Simulation summary

## VAs2O7 (P2_1, monoclinic)
r2SCAN+U and HSE06 results
elastic constant (C46): -21.2 GPa

## Ta3Sb (Pm-3n), electrons
HSE06+SOC results
Seebeck coefficient at 300 K (doping 1e+18 per cm³): -1 μV/K
Seebeck coefficient at 300 K (doping 1e+19 per cm³): -2 μV/K
Seebeck coefficient at 300 K (doping 1e+20 per cm³): -5 μV/K
Seebeck coefficient at 300 K (doping 1e+21 per cm³): -22 μV/K

## C2H14CuF8N2O4V2 (P-1)
r2SCAN+U+rVV10 results
highest phonon frequency: 3478 cm-1
highest longitudinal phonon frequency at gamma: 3478 cm-1
mean phonon frequency: 985 cm-1
Debye temperature of the mean phonon frequency: 1889 K
widest phonon gap: 1382 cm-1
zero point energy: 183.2 meV/atom

## SrBaGeO4 (P2_12_12_1, orthorhombic), negative charge carriers (e⁻)
HSE06+SOC results
Seebeck coefficient at 300 K (doping 1e+18 per cm³): -374 μV/K
Seebeck coefficient at 300 K (doping 1e+19 per cm³): -186 μV/K
Seebeck coefficient at 300 K (doping 1e+20 per cm³): -55 μV/K

## ZrHfC2 (R-3m, rhombohedral)
PBEsol+SOC results
superconducting temperature at other mu star (0.10): 0.00 K
superconducting temperature at other mu star (0.16): 0.00 K

## ZnBi2F8 (C2/m, monoclinic), free holes
r2SCAN+SOC results
Seebeck coefficient at 300 K (doping 1e+18 per cm³): 634 μV/K
Seebeck coefficient at 300 K (doping 1e+19 per cm³): 436 μV/K
Seebeck coefficient at 300 K (doping 1e+20 per cm³): 244 μV/K
Seebeck coefficient at 300 K (doping 1e+21 per cm³): 87 μV/K

## SrCrO4 (P21/c), holes
HSE06+SOC results
remark: The holes are so heavy that they may hop rather than move in bands, which the calculation assumes
highest power factor over relaxation time (300 K): 7.1 ×10¹⁰ W/(m K² s)
highest power factor over relaxation time (600 K): 9.0 ×10¹⁰ W/(m K² s)
highest power factor over relaxation time (900 K): 9.4 ×10¹⁰ W/(m K² s)

## cubic spinel In2CdO4
r²SCAN results
formation energy: -1.7 eV per atom

## Bi3Ba4O10 (I4/mmm, tetragonal)
r²SCAN results
remark: has imaginary modes; may be too low, without LO-TO splitting
highest phonon frequency: 535 cm-1

## Mg3Ba2H10 (C2/m, monoclinic)
r²SCAN results
remark: without LO-TO splitting
highest zone-center phonon frequency: 1418 cm⁻¹

## rock-salt BiLu
r2SCAN+rVV10 results
strongest Raman line efficiency: 0 ×10⁻⁹ per cm per sr
total Raman efficiency: 0 ×10⁻⁹ per cm per sr

## SnRhCa2O6 (P2_1/c, monoclinic)
r²SCAN results
rms displacement along one axis at 298 K (Ca): 0.080 Å
rms displacement along one axis at 298 K (Rh): 0.051 Å
rms displacement along one axis at 298 K (Sn): 0.056 Å
rms displacement along one axis at 298 K (O): 0.080 Å

## GaP3O9 (Cc, monoclinic)
r²SCAN results
strongest Raman line: 415 cm-1
strongest Raman line percent of area: 13
strongest Raman line efficiency: 21 ×10⁻⁹ per cm per sr
total Raman efficiency: 170 ×10⁻⁹ per cm per sr
mean electronic permittivity: 2.62

## SbP3O9 (C222_1, orthorhombic)
r²SCAN results
remark: signs depend on the cell's orientation
second-harmonic coefficient (d14): -0.40 pm/V

## Sb2Te3 (P-3m1), at 300 K
r2SCAN+rVV10 results
lattice thermal conductivity within one 100 nm grain (a): 1.6 W/(m K)
lattice thermal conductivity within one 100 nm grain (b): 1.6 W/(m K)
lattice thermal conductivity within one 100 nm grain (c): 0.35 W/(m K)

## C2H3KS3 (P2_1/c, monoclinic)
r2SCAN+rVV10 results
mean phonon frequency (K): 109 cm-1
mean phonon frequency (C): 669 cm-1
mean phonon frequency (H): 1594 cm-1
mean phonon frequency (S): 249 cm-1